Computed values

Compound & Space group & Theory & Electron effective mass [m0] \\
\hline
Al5N6Y & P2/m & DFT-PBE & 0.44 \\